Simulation summary

Calculations on a cobalt-for-aluminum substitution in AlN (charge 0, spin 2, about Cs symmetry, nucleus: Al with 4 N at 1.89 to 1.91 Å, 3.06 Å from the atom with the most spin) with HSE yield a ²⁷Al C$_Q$ of 2.78 MHz, a nuclear quadrupole coupling asymmetry η of 0.06, a Voronoi spin population of the atom of 0.010 electrons, an atomic s spin population ρ$_s$ (PAW sphere) of 0.002 electrons, a PAW-sphere p spin population of the atom of 0.003 electrons and an integrated d spin density inside the atomic PAW sphere of 0.003 electrons.
With DD-PBE0 on HSE06 geometries, we obtain for a pair made of a magnesium-for-aluminum substitution and the oxygen vacancy in θ-Al$_2$O$_3$ [C2/m, monoclinic] (charge 0, spin 1/2, on the O site with 3 Al at a mean 1.83 Å and the Al site with 6 O at a mean 1.93 Å, about C1 symmetry, nucleus: Al with 5 O at 1.85 to 1.91 Å, 3.45 Å from the atom with the most spin) (remark: this charge is never the stable one) a ²⁷Al C$_Q$ of 9.08 MHz and a Voronoi spin population of the atom of 0.118 electrons.